DFT results

We ran r²SCAN on F substituting for N in a stack of amorphous HfO2 sandwiched between TiN(001) electrodes (in the electrode's outer plane at interface 1, at a site bonded to 5 Ti, 8.6×10¹³ per cm²) (remark: one site in one model; not checked against measurements) and found that its defect formation energy at the electrode Fermi level, referenced to F2 and N2 molecules is -1.89 eV.